DFT results

Within PBEsol, ordered SrZr0.5Ti0.5O3 (Amm2) (pressure: 2 GPa) is found to have a volume of 13.0 Å³ per atom.